Calculated properties

silicon disulfide (P42/nmc, #137), 2D sheet, 4-layer
functional: PBE+D3(BJ)
conduction-band effective mass: 0.27 m_e